compound & symmetry & case & functional & remark & highest zone-center phonon frequency [cm⁻¹] \\
\hline
BeBa3N2O & P4/mmm, No. 123 & - & DFT-PBEsol & without LO-TO splitting & 1179 \\
B11 AgTi & - & uniaxial strain ∥ [110]: +2.4% & DFT-r2SCAN & without LO-TO splitting & 301 \\